Calculated properties

r2SCAN predicts that Ba2CaPtO6 (Fm-3m) has a D<sub>sw</sub> of 342 meV Å² and an A<sub>ex</sub> of 1.9 pJ/m. r2SCAN predicts that tetragonal Ni<sub>2</sub>VGe (#123) has a D<sub>sw</sub> of 560 meV Å² and an A<sub>ex</sub> of 11 pJ/m. r2SCAN predicts that rhombohedral La<sub>6</sub>AsO<sub>12</sub> (#148) has a D<sub>sw</sub> of 507 meV Å² and an A<sub>ex</sub> of 0.67 pJ/m. r2SCAN predicts that MgPdIr2O6 (Cmmm) has a D<sub>sw</sub> of 426 meV Å² and an A<sub>ex</sub> of 2.6 pJ/m. r2SCAN gives tetragonal Na<sub>2</sub>MnOsO<sub>6</sub> (#87) a D<sub>sw</sub> of 521 meV Å² and an A<sub>ex</sub> of 6.3 pJ/m. r2SCAN predicts that tetragonal V<sub>3</sub>Cr<sub>2</sub>Fe (#123) has a D<sub>sw</sub> of 5780 meV Å² and an A<sub>ex</sub> of 33 pJ/m. r2SCAN predicts that monoclinic La<sub>2</sub>CoAgGa (#11) has a D<sub>sw</sub> of 614 meV Å² and an A<sub>ex</sub> of 1.6 pJ/m. r2SCAN gives Rb2IrNb3O12 (R-3m) a D<sub>sw</sub> of 250 meV Å² and an A<sub>ex</sub> of 0.71 pJ/m. r2SCAN predicts that C14 Ta<sub>2</sub>Ni<sub>3</sub>Si has a D<sub>sw</sub> of 821 meV Å² and an A<sub>ex</sub> of 12 pJ/m. r2SCAN gives HfRhBa$_{2}$O$_{6}$ (Fm-3m, no. 225) a D<sub>sw</sub> of 646 meV Å² and an A<sub>ex</sub> of 1.9 pJ/m. r2SCAN predicts that rhombohedral Ca<sub>2</sub>AgOsO<sub>6</sub> (#146) has a D<sub>sw</sub> of 709 meV Å² and an A<sub>ex</sub> of 2.1 pJ/m. r2SCAN predicts that monoclinic Sr<sub>2</sub>ScIrO<sub>6</sub> (#12) has a D<sub>sw</sub> of 266 meV Å² and an A<sub>ex</sub> of 1.7 pJ/m. r2SCAN predicts that orthorhombic Y<sub>2</sub>Co<sub>3</sub>Si<sub>5</sub> (#72) has a D<sub>sw</sub> of 591 meV Å² and an A<sub>ex</sub> of 0.99 pJ/m. r2SCAN predicts that trigonal SrScIrO<sub>6</sub> (#149) has a D<sub>sw</sub> of 210 meV Å² and an A<sub>ex</sub> of 1.3 pJ/m. r2SCAN gives trigonal Sr<sub>3</sub>FeSn<sub>2</sub>O<sub>9</sub> (#164) a D<sub>sw</sub> of 189 meV Å² and an A<sub>ex</sub> of 1.6 pJ/m. r2SCAN predicts that BaPd2O4 (I41/a) has a D<sub>sw</sub> of 268 meV Å² and an A<sub>ex</sub> of 2.1 pJ/m. r2SCAN predicts that orthorhombic FeCoGaAl (#47) has a D<sub>sw</sub> of 1750 meV Å² and an A<sub>ex</sub> of 12 pJ/m. r2SCAN predicts that Ni(O2)F (C2221) has a D<sub>sw</sub> of 506 meV Å² and an A<sub>ex</sub> of 5.1 pJ/m. r2SCAN gives orthorhombic RhPd<sub>5</sub>Pt<sub>6</sub> (#71) a D<sub>sw</sub> of 556 meV Å² and an A<sub>ex</sub> of 6.6 pJ/m. r2SCAN gives monoclinic Y<sub>2</sub>ZnGa<sub>2</sub> (#12) a D<sub>sw</sub> of 525 meV Å² and an A<sub>ex</sub> of 1.1 pJ/m. r2SCAN predicts that trigonal Ba<sub>3</sub>Fe<sub>2</sub>HfO<sub>9</sub> (#164) has a D<sub>sw</sub> of 205 meV Å² and an A<sub>ex</sub> of 3.3 pJ/m. r2SCAN predicts that orthorhombic MgCoIn<sub>2</sub> (#63) has a D<sub>sw</sub> of 556 meV Å² and an A<sub>ex</sub> of 2.9 pJ/m. r2SCAN predicts that monoclinic SrAg<sub>2</sub>RhF<sub>8</sub> (#10) has a D<sub>sw</sub> of 321 meV Å² and an A<sub>ex</sub> of 0.75 pJ/m. r2SCAN gives Ba3ScIr2O9 (P-3m1) a D<sub>sw</sub> of 360 meV Å² and an A<sub>ex</sub> of 2.2 pJ/m. r2SCAN gives orthorhombic Ni<sub>5</sub>Ru (#65) a D<sub>sw</sub> of 989 meV Å² and an A<sub>ex</sub> of 34 pJ/m. r2SCAN gives tetragonal K<sub>2</sub>RhBr<sub>2</sub>Cl<sub>4</sub> (#139) a D<sub>sw</sub> of 542 meV Å² and an A<sub>ex</sub> of 0.93 pJ/m. r2SCAN predicts that RuCu$_{2}$Cl$_{6}$ (R-3, no. 148) has a D<sub>sw</sub> of 280 meV Å² and an A<sub>ex</sub> of 1.2 pJ/m. r2SCAN predicts that hexagonal BaNi<sub>3</sub>Cu<sub>2</sub> (#191) has a D<sub>sw</sub> of 380 meV Å² and an A<sub>ex</sub> of 1.0 pJ/m. r2SCAN gives cubic Ba<sub>2</sub>CaPdO<sub>6</sub> (#225) a D<sub>sw</sub> of 759 meV Å² and an A<sub>ex</sub> of 4.2 pJ/m. r2SCAN predicts that Ba4SrFe3O12 (Im-3m) has a D<sub>sw</sub> of 379 meV Å² and an A<sub>ex</sub> of 6.0 pJ/m. r2SCAN predicts that VCrFeSi (F-43m) has a D<sub>sw</sub> of 1570 meV Å² and an A<sub>ex</sub> of 14 pJ/m. r2SCAN predicts that Ti2VZn (P4/mmm) has a D<sub>sw</sub> of 854 meV Å² and an A<sub>ex</sub> of 13 pJ/m.